- RhNiSi₂ in P2₁/c, No. 14: a learned potential, on a structure that the potential relaxed and DFT didn't MLIP-relaxed volume (no DFT relaxation) 12.78 Å^3/atom, MLIP formation energy (MLIP-relaxed structure, no DFT relaxation) -0.641 eV atom⁻¹, MLIP energy above competing phases (MLIP-relaxed structure, no DFT relaxation) 13 meV/atom
- Ni₂AsTe₂ in P6₃mc, No. 186: a learned potential, on a structure that the potential relaxed and DFT didn't MLIP-relaxed volume (no DFT relaxation) 19.02 Å^3/atom, MLIP formation energy (MLIP-relaxed structure, no DFT relaxation) -0.264 eV atom⁻¹, MLIP energy above competing phases (MLIP-relaxed structure, no DFT relaxation) 49 meV/atom